Simulation summary

[AM05] Sc₂BiSbO₈ (No. 65): calculated band gap = 0.52 eV
[AM05] Ti₂Ag₃ (No. 139), under 15 GPa: density of states within about 0.2 eV of the Fermi level = 1.191 states/eV per atom, spin polarisation near the Fermi level = -4.01 %, largest spin moment on one atom = 0.148 μB
[mBEEF] NaAlSe2 (I-42d), on the lattice of AgAlSe2: hole mass (harmonic mean over directions) = 1.868 m_e
[PBEsol+DMFT] PdCo2AsTe (P21/m): largest lasting moment of a d shell in the paramagnet = 0.144 μB, largest instantaneous moment of a d shell = 1.418 μB, mass enhancement of the quasiparticles = 1.339
[r2SCAN+D3(BJ)] C₂₀H₁₃Br₂Sb (No. 2) (remark: doubtful): hole mass (harmonic mean over directions) = 7.037 m_e
[DFT-r2SCAN] TiNb₂AlC₂ (No. 194): lattice constant a = 3.097 Å, lattice constant c = 18.88 Å, density = 6.030 g/cm³, mean distance to the nearest neighbour = 2.282 Å, shortest distance from Nb to its first shell of neighbours = 2.157 Å, longest distance from Nb to its first shell of neighbours = 2.157 Å
[DD-RSH-CAM] C₇H₄Br₂O (No. 11), biaxial ε∥ = -1.5%, (010) plane: calculated smallest direct gap = 4.280 eV
[PET-OMAD-S (machine-learned potential)] MoPt₃Cu₂ (No. 123), biaxial ε∥ = +0.5%, (001) plane: volume = 13.8 Å³/atom